Task: estimate the r²SCAN ΔSCF on r²SCAN+rVV10 geometries result for a surface Co atom (bonded to 9 Co, and to B of the adsorbate; level with the adsorbate-free surface's top heavy atom) beside the adsorbed product of the step B2H6 → H* + B2H5* (B2H6 dissociates at its B-H bond) on bare Co(0001) (coverage 1.19 per nm²) (remark: its lab check passed, but had no case like this; its calibration, in a metal, may not carry over; the product may have lower forms; about the mean of a spin-split line).
Answer: BE(Co 2p3/2) relative to the Fermi edge with single-line experimental calibration 778.36 eV

Task: estimate the PBEsol ΔSCF on r²SCAN+rVV10 geometries result for a surface Co atom (bonded to 7 Si, and to In of the adsorbate; 0.6 Å below the adsorbate-free surface's top heavy atom) beside intact adsorbed InMe3 on Si-terminated bare CoSi₂(111) surface (outermost trilayer Si-Co-Si) (areal coverage of 0.91 per square nanometer) (remark: its lab check passed, but had no case like this; its calibration, in a metal, may not carry over; at best metastable, as a reacted form is lower).
Answer: BE(Co 2p3/2) relative to the Fermi edge with single-line experimental calibration 778.35 eV